Computed values

r²SCAN on a learned potential's geometries gives an additional Ar atom in a-Ti$_{35}$Al$_{15}$N$_{50}$ (averaged over cells) (remark: a learned potential made the glass; too high, as those sites weren't relaxed in DFT) a median energy of its other sites above the most stable of 4.31 eV. r²SCAN on a learned potential's geometries gives an additional O atom in a-Mo$_{36}$Si$_{18}$N$_{46}$ (averaged over cells) (remark: a learned potential made the glass; too high, as those sites weren't relaxed in DFT) a median energy of its other sites above the most stable of 2.93 eV.